| Formula | Theory | Remark | Result |
|---|---|---|---|
| a-Ge-Se-Sb-Te (28 at.% Se, 24 at.% Sb and 20 at.% Te, balance Ge) | r²SCAN with HSE06's shift | a learned potential made the glass; this method failed a lab check: Tauc gap, between like materials | calculated band gap energy by the Tauc method 0.648 eV |
| amorphous hafnium tantalum oxide (Hf0.59Ta0.41O2.205) | r²SCAN with HSE06's shift | a learned potential made the glass | calculated band gap energy by the Tauc method 4.94 eV; n at 633 nm 2.106 |